Calculations on the Pb-Bi compound Pb₄Bi (space group P3̄m1) with BEEF-vdW yield an electronic density of states near the Fermi level (within about 0.2 eV) of 0.626 states/eV per atom.

With PET-MAD-S 1.6 (machine-learned potential), we obtain for ordered ZnS₀.₅Te₀.₅ (space group P3m1) a V/N of 23.9 A^3/atom.